{"compound": "Si(100)-(2×1), with one H on each dimer atom, then modified (added HCl: 5.1 per nm²)", "system": "recoil ejection of SiCl3 from the surface, kick along the outward normal to the group SiCl3 as a whole, which has 1 Si-Si bond to the surface and whose Si lies 1.07 Å below the highest atom, 1.18 nm² cell at 0 K", "method": "RPBE on r2SCAN geometries", "remark": "the same calculation in r2SCAN missed its lab check on differences between elements' cohesive energies", "energy to remove a neutral SiCl₃ fragment to infinity without any relaxation [eV]": 2.35}